wurtzite CoO(0001) with 5.7 bridging OH per nm² (a model of cobalt's native oxide), reaction O-H* + HfCp(NMe2)3 → O-Hf(NMe2)3* + CpH (HfCp(NMe2)3 = (cyclopentadienyl)tris(dimethylamido)hafnium), 1.40 nm² cell by optB88-vdW//r2SCAN+rVV10 (remark: not checked against measurements; this method nearly closes the oxide's gap) => reaction energy from the separated reactants to the adsorbed products -2.15 eV, E(separated products) − E(separated reactants) -1.60 eV, reaction energy for desorption of the gaseous product 0.55 eV
amorphous Al2O3 with 7.2 OH per 100 Å² of surface, reaction [C6H5FN]* + MoCl5 → Cl* + [C6H5FN]MoCl4 at a full inhibitor layer of FC6H4NH2 (bound by FC6H4NH2 + OH* → C6H5NF* + H2O; 3.6 per nm²), 1.11 nm² cell by HSE06-D3(BJ)//r2SCAN+rVV10 (remark: not checked against measurements; in the adsorbed product the ligand only bridges to the surface; one patch of a glass that a learned potential made; the slab has a lower form) => reaction energy from the separated reactants to the adsorbed products 0.46 eV